Simulation summary

Li3Fe2Cl8 (C2/m)
functional: r2SCAN+U
local magnetic moment on Fe: 3.74 μB

Ag2AsO4 (Fddd)
functional: r2SCAN meta-GGA
local magnetic moment on Ag: 0.26 μB
local magnetic moment on O: 0.11 μB

Mn4SnSb3 (P-6m2)
functional: r2SCAN meta-GGA
local magnetic moment on Sn: -0.22 μB

K4UPu3O12 (Immm)
functional: r2SCAN meta-GGA
local magnetic moment on U: 0.05 μB

Fe7RhN2 (Fm-3m)
functional: r2SCAN meta-GGA
local magnetic moment on Rh: 0.92 μB
local magnetic moment on N: 0.05 μB

AmTaN3 (Pnma)
functional: r2SCAN meta-GGA
local magnetic moment on Am: 5.13 μB
local magnetic moment on Ta: 0.04 μB

La3YMg4 (P4/mmm)
functional: r2SCAN meta-GGA
local magnetic moment on Y: -0.08 μB

Eu3Si2S8 (R-3c)
functional: r2SCAN meta-GGA
local magnetic moment on Eu: 6.46 μB

KLi3U2Se6 (C2/m)
functional: r2SCAN+rVV10
local magnetic moment on U: 1.96 μB

KFe(HSO4)(SO4)·2H2O (P1)
functional: r2SCAN+U
local magnetic moment on Fe: 3.50 μB

Ba6NiCu (P-31c)
functional: r2SCAN meta-GGA
local magnetic moment on Ni: 0.17 μB

LaNiPoO6 (C2)
functional: r2SCAN+U
local magnetic moment on Ni: 0.98 μB

BaNiPuSe3 (Cmcm)
functional: r2SCAN+rVV10
local magnetic moment on Ni: -0.77 μB
local magnetic moment on Pu: 4.61 μB

Y2Sc2Sn2N (I4/mmm)
functional: r2SCAN meta-GGA
local magnetic moment on Y: 0.08 μB
local magnetic moment on Sc: 0.12 μB
local magnetic moment on Sn: -0.04 μB

CuMn2S4 (Fd-3m)
functional: r2SCAN meta-GGA
local magnetic moment on Cu: -0.14 μB
local magnetic moment on Mn: 3.54 μB
local magnetic moment on S: -0.09 μB

Mn3VS6 (R3)
functional: r2SCAN meta-GGA
local magnetic moment on V: 1.79 μB

TiTa3Se6 (P6322)
functional: r2SCAN meta-GGA
local magnetic moment on Ti: 0.90 μB

LiCaUF8 (I-4)
functional: r2SCAN+U
local magnetic moment on U: 0.87 μB

RbAgCrBr6 (P312)
functional: r2SCAN+U+rVV10
local magnetic moment on Ag: -0.28 μB
local magnetic moment on Cr: 2.90 μB
local magnetic moment on Br: -0.11 μB

YCo12B6 (R-3m)
functional: r2SCAN meta-GGA
local magnetic moment on Y: -0.10 μB
local magnetic moment on B: -0.06 μB

CoPt7 (Fm-3m)
functional: r2SCAN meta-GGA
local magnetic moment on Co: 2.37 μB

NaTlPuBr6 (P-31c)
functional: r2SCAN+rVV10
local magnetic moment on Pu: 4.03 μB
local magnetic moment on Br: -0.04 μB

FePd14Al (P4/mmm)
functional: r2SCAN meta-GGA
local magnetic moment on Fe: 3.59 μB

RbPuRuO6 (Imma)
functional: r2SCAN meta-GGA
local magnetic moment on Pu: 2.06 μB